First-principles data

Task: estimate the r²SCAN+rVV10 result for the reaction O-H* + HfCp2Cl2 → O-Hf(C5H5)Cl2* + CpH (HfCp2Cl2 = dichlorobis(cyclopentadienyl)hafnium) on amorphous HfO2 with 6.7 OH per nm² (1.19 nm² cell) (remark: one patch of a glass that a learned potential made).
Answer: length of the new Hf-O bond in the product 1.88 Å